First-principles data

crystal	case	theory	remark	closest bonding distance of adsorbate S to surface Zn [Å]	shortest hydrogen bond donated by the adsorbate's S-H group, H···O distance [Å]	largest change in sulfur-hydrogen bond length on adsorption [Å]	largest change in sulfur-carbon bond length on adsorption [Å]
EtSH adsorbed on hydroxylated wurtzite ZnO(0001), with 5.6 bridging OH per nm²	intact molecule, surface coverage 0.92 nm^-2	r2SCAN+rVV10	the slab has an unscreened polarization field; at best metastable, as a reacted form is lower in r2SCAN+rVV10; a bond of the surface opens	2.44	2.21	0.019	0.012